## BaO3Pa in Pm-3m
MACE-MPA-0 (machine-learned potential) results
bulk elastic modulus: 104 GPa

## MgSc2SiO6 in P-6m2
DFT-PBE results
bulk elastic modulus: 157 GPa

## FeSi-type ruthenium monosilicide in P213
DFT-PBEsol results
bulk elastic modulus: 230 GPa

## CdHgBr4 in C2/m
DFT (LDA) results
bulk elastic modulus: 28 GPa